DFT results

compound	symmetry	system	method	result
Fe3CoSi4	No. 146	-	PBEsol+SOC	average DOS within approximately ±0.2 eV of the Fermi level 0.814 states/eV per atom; largest atomic spin magnetic moment 0.503 Bohr magnetons; highest atom-resolved orbital moment mL in absolute value 0.013 Bohr magnetons
SnPt4S10	No. 12	external pressure of 6 GPa	TM	computed Eg 0.17 eV
TiCu2Ga5	No. 139	+0.5% (001) biaxial strain	r2SCAN	average DOS within approximately ±0.2 eV of the Fermi level 0.271 states/eV per atom; strain energy Es 0.356 meV atom⁻¹; mean biaxial stress (tension positive) 0.729 GPa
NiIn2AlO6	No. 146	-	r2SCAN	cell volume per atom 10.4 Å^3/atom
Co2Ag3Ni3	Amm2	-	HSE06	net magnetization 0.79 μ_B/atom
HfTaSTe3	No. 156	-	LDA	average DOS within approximately ±0.2 eV of the Fermi level 0.645 states/eV per atom
La4CoPdN4	No. 65	-	SevenNet-0 (machine-learned potential)	frequency of the lowest Γ-point optical mode (negative values denote imaginary frequencies) 44.75 cm⁻¹
AlTe	No. 225	-	r2SCAN	bulk modulus 58 GPa
HfSbTe4	No. 12	-	r2SCAN+D3(BJ)	cell volume per atom 31.9 Å^3/atom
ordered Zr0.5Ti0.5PdSi	No. 160	+0.8% (11-20) biaxial strain	PET-OMat-S (machine-learned potential)	strain energy Es 1.617 meV atom⁻¹; mean biaxial stress (tension positive) 1.810 GPa
Mn6Te5S	R3	-	HISS	computed minimum direct band gap 2.017 eV; largest atomic spin magnetic moment 4.620 Bohr magnetons
CaFeIrGe2	No. 5	-	EV93	net magnetization 0.39 μ_B/atom